{"compound": "In2O3", "space_group": "C2/m", "system": "under biaxial strain of +2% in the (100) plane", "method": "r²SCAN", "maximum first-shell bond length around indium [Å]": 2.366, "lattice strain perpendicular to the (100) planes [%]": -1.760}